{"formula": "SiH3N(CH3)2* → SiH2N(CH3)2* + H* on Si-terminated C54-TiSi2(111) with preadsorbed C6H6 at 1.7 nm⁻²", "case": "1.82 nm² of surface per periodic cell", "xc": "rev-vdW-DF2", "r(Si···H) of the scissile bond in the transition structure [Å]": 2.24, "transition-state imaginary-mode wavenumber with immobile slab atoms, sign dropped [cm⁻¹]": 338, "q_Bader(ads) at the TS [e]": -0.94, "change in forward activation energy on including zero-point energy [eV]": -0.04}
{"formula": "the reaction SiH3CH3* → SiH2CH3* + H* on Si-terminated Mo3Si(110) precovered with 5.9 I per nm²", "case": "1.35 nm² cell", "xc": "rev-vdW-DF2", "remark": "the layer rearranges into a higher form than its reference, and a lower one may exist; getting through the layer probably has a higher barrier", "r(Si···H) of the scissile bond in the transition structure [Å]": 2.11, "transition-state imaginary-mode wavenumber with immobile slab atoms, sign dropped [cm⁻¹]": 357, "q_Bader(ads) at the TS [e]": -0.58, "change in forward activation energy on including zero-point energy [eV]": -0.08}